Crystal	Symmetry	Case	Functional	Remark	Result
gas-phase dissociative ionization e⁻ + Co(C2Me2)(CO)2(NO) → Co(C2Me2)(CO)2⁺ + NO + 2 e⁻	-	C2Me2: 2-butyne	PBE0-D3(BJ)//ωB97X-D3(BJ)	not checked against measurements	thermochemical threshold E_th(0 K) 7.82 eV
ordered Hf0.5Zr0.5O2	#7	complex formed by an Al atom occupying a Zr lattice site and a W atom occupying a Hf lattice site, polar orthorhombic phase, Hf and Zr in alternate (001) planes, charge -1, spin 1, about C1 symmetry, nucleus: O with 1 W at 2.03 Å, 1 Hf at 2.12 Å and 1 Zr at 2.16 Å, 2.03 Å from the atom with the most spin	DFT-HSE06	-	¹⁷O isotropic hyperfine coupling constant 2.10 MHz; ¹⁷O anisotropic HFCC A_aniso (A∥ = A_iso + 2A_aniso) 2.42 MHz; eQV_zz/h at the ¹⁷O nucleus 2.78 MHz; asymmetry parameter η 0.83; atomic spin population (Voronoi partitioning) 0.077 electrons; site-projected net spin of s character (PAW sphere) -0.001 electrons